{"compound": "AgBiS2", "space_group": "No. 166", "method": "HSE06", "ε∞": 13.1, "refraction index": 3.62, "birefringence Δn": 0.471, "optical reflectivity at photon energies below Eg": 0.322, "electronic polarisability [Å³ per formula unit]": 17.0}
{"compound": "TeSe2", "space_group": "No. 5", "method": "r2SCAN and r2SCAN+rVV10", "ε∞": 15.9, "lattice contribution to the permittivity ε_latt": 3.97, "refraction index": 3.98, "birefringence Δn": 0.991, "optical reflectivity at photon energies below Eg": 0.358, "electronic polarisability [Å³ per formula unit]": 17.2}